{"compound": "gaseous SiH2(OH)2", "system": "name: dihydroxysilane", "method": "ωB97M-V//ωB97X-D3(BJ)", "remark": "not checked against measurements", "ionisation energy (vertical) [eV]": 11.59, "adiabatic IE [eV]": 10.56}
{"compound": "Hf₀.₅Zr₀.₅O₂ in the tetragonal P42/nmc structure with Ba replacing 3.12% of the cations, charge-balanced by vacancies on 1.56% of the O sites", "system": "lattice-matched to the polar phase's (001) plane under -3% biaxial strain, own minimum-energy orientation, cation disorder from a single Zr₁₆Hf₁₅BaO₆₃ SQS", "method": "LDA", "remark": "not checked against measurements; the tetragonal cell is distorted, and is tetragonal only on average", "direction-averaged optical permittivity": 5.32}
{"compound": "rhombohedral BaTiO₃", "space_group": "No. 160", "system": "Ga_Ba defect", "method": "HSE06", "nearest-neighbour distance d_NN of Ga (neighbour: O), charge +1 [Å]": 1.90, "displacement of Ga from the lattice site in charge state +1 [Å]": 1.32, "nearest-neighbour distance d_NN of Ga (neighbour: O), charge -1 [Å]": 2.46, "displacement of Ga from the lattice site in charge state -1 [Å]": 0.35}
{"compound": "Cl(ads) on Al₃Sc(111), Al/Sc-terminated", "method": "rev-vdW-DF2", "adsorption zero-point energy difference, adsorbed minus free state [eV]": 0.02, "q_Bader(ads) [e]": -0.81, "work function change upon adsorption at one adsorbate per 1.16 nm² [eV]": 0.10, "maximum harmonic vibrational wavenumber of the adsorbate [cm-1]": 224}
{"compound": "amorphous InGaZnO4", "system": "metal with a share of the trapped electrons at an O vacancy holding one H (charge -1; with two electrons trapped on metals)", "method": "HSE06 ΔSCF on r²SCAN geometries", "remark": "not checked against measurements; a learned potential made the glass; without the cell's charged background, about 0.2 eV higher per unit of positive charge; some sites may ionize in a larger cell; some sites include a lasting rearrangement of the glass; most sites are probably less stable than at charge +1", "mean shift in Zn 2p core-electron binding energy (ΔCEBE) across 19 sites where the atom is zinc, measured from that element's average in the defect-free film [eV]": -0.10, "Zn 2p XPS binding-energy shift from the element's average in the defect-free film (lowest of 19 sites occupied by Zn) [eV]": -0.58, "ΔBE(Zn 2p) relative to the Zn mean in the defect-free film (max of 19 Zn sites) [eV]": 0.47, "ΔBE(Zn 2p) vs. the defect-free film's Zn mean, avg. of the 3 sites bonded to 2 O + 1 H [eV]": 0.33, "average Zn 2p binding energy shift of the 12 Zn atoms coordinated by 3 O, with respect to the Zn average in the defect-free film [eV]": -0.19, "average Zn 2p binding energy shift of the 3 Zn atoms coordinated by 4 O, with respect to the Zn average in the defect-free film [eV]": -0.30}
{"compound": "NiAl (CsCl structure) Σ3 (112)[11̄0] STGB containing Ta substituted for Al", "system": "solute coverage of 2.49 nm⁻²", "method": "PBEsol + Landauer transport", "remark": "the same calculation in r2SCAN missed its lab check on pure metals' clean boundaries; may not be converged", "segregation-induced change in GB specific resistance [fΩ m²]": 0.375, "area-normalized resistance [fΩ m²]": 0.656, "1 − T̄ (T̄ = mean electron transmission probability) [%]": 40.8, "Landauer conductance per unit area [×10¹⁵ S/m²]": 0.6217}
{"compound": "SiHCl3 adsorbed on Cu(111)", "method": "rev-vdW-DF2", "remark": "this method missed its lab check", "binding energy to the surface (negative if bound) [eV]": -0.37, "ΔE_f (vs. HCl(g), SiH₄(g), H₂(g)) [eV]": -2.79}
{"compound": "amorphous TiO₂ with 4.1 OH/nm²", "system": "reaction MoO2Br2 → MoO2Br* + Br*, A = 1.46 nm² per cell", "method": "r²SCAN+rVV10", "remark": "one patch of a glass that a learned potential made; the saddle may be that of another motion", "Mo–O separation at the saddle point for the bond that forms [Å]": 2.05, "Br–Ti separation at the saddle point for the bond that forms [Å]": 2.57, "Mo–Br separation at the saddle point for the bond that breaks [Å]": 3.58, "lower limit on the imaginary-mode wavenumber at the TS [cm-1]": 34}
{"compound": "a parallel bilayer of SnS2 on H-MoTe2 in AbA AbC stacking", "system": "sites lettered from the bottom, anions in capitals, strained to a common lattice", "method": "optB86b-vdW", "remark": "not checked against measurements; rough, as the gap is nearly or fully closed; sensitive to the choice of valence shells", "energy measured from the AbA BcA registry [meV per unit cell]": 93.48, "van der Waals gap (distance between facing atomic planes) [Å]": 3.841}
{"compound": "dissociation of adsorbed RhHF₅ into adsorbed RhF₅ and H on Rh(111)", "method": "harmonic transition-state theory on RPBE//rev-vdW-DF2", "log10 k_fwd (s⁻¹) at 200 °C": 12.3, "log10 k_fwd (s⁻¹) at 300 °C": 12.4, "log10 k_fwd (s⁻¹) at 400 °C": 12.5, "log10 of the site-normalized backward rate constant in s⁻¹ at unit coverages, 300 °C": 4.4}
{"compound": "aqueous conversion of [In(HO2)3(H2O)3] (octahedral, singlet, ligand bound by 3 O, protonated at O ×3) to [In(HO2)3(H2O)4] (pentagonal bipyramidal, singlet, ligand bound by 3 O, protonated at O ×3)", "system": "balanced by liquid water; ligand, in any protonation state: peroxide", "method": "ωB97M-V/SMD//B3LYP-D4 with no outer waters", "remark": "not checked against measurements", "Gibbs energy change under standard-state conditions at 25 °C [kJ mol⁻¹]": 21.8}
{"compound": "gas-phase reaction Hf(CH3O)(MeCp)2(CH3) + cyclo[NHSiH2NHSiH2] → Hf(NHSiH2NHSiH2OCH3)(MeCp)2(CH3)", "system": "second reactant: a molecular model of a silazane ring of two Si; surface modeled: silicon nitride", "method": "r²SCAN-D4//ωB97X-D3(BJ)", "remark": "not checked against measurements; a structure keeps a stray imaginary mode", "TS enthalpy at 298 K relative to separated reactants (singlet pathway, step 2 of 2) [kJ mol⁻¹]": -58.8}
{"compound": "PO(a) → O(a) + P(a) dissociation step on the Al-terminated (001) facet of θ-CuAl₂", "method": "harmonic transition-state theory on RPBE//rev-vdW-DF2", "remark": "the surface itself rearranges", "log10 k_fwd (s⁻¹) at 200 °C": 8.1, "log10 k_fwd (s⁻¹) at 300 °C": 8.9, "log10 k_fwd (s⁻¹) at 400 °C": 9.6, "log10 of the site-normalized backward rate constant in s⁻¹ at unit coverages, 300 °C": -5.9}
{"compound": "InGaZnO₄:Zr (R3m, 11.1% substitution on the Zn site, [Zr] = 1.4×10²¹ cm⁻³)", "system": "crystalline, separate Ga and Zn layers, periodic dopants (q = 0), undoped r2SCAN cell, w/o SOC", "method": "r²SCAN", "remark": "not checked against measurements", "electron Fermi energy referenced to the conduction band edge [eV]": 1.823}
{"compound": "the gas-phase reaction SiMe3Cl + HF → SiMe3F + HCl", "method": "PBE0-D3(BJ)", "absolute value of the TS imaginary frequency [cm-1]": 278, "TS F-H bond distance (cleaving bond) [Å]": 1.028, "TS Si-Cl bond distance (cleaving bond) [Å]": 2.527, "d_TS(Cl-H), forming bond [Å]": 1.678, "d_TS(Si-F), forming bond [Å]": 2.047}
{"compound": "the gas-phase dissociative ionization e⁻ + TaH2Cl3 → TaH2Cl2⁺ + Cl + 2 e⁻", "method": "PBE0-D3(BJ)//ωB97X-D3(BJ)", "remark": "not checked against measurements", "thermochemical threshold E_th(0 K) [eV]": 11.90}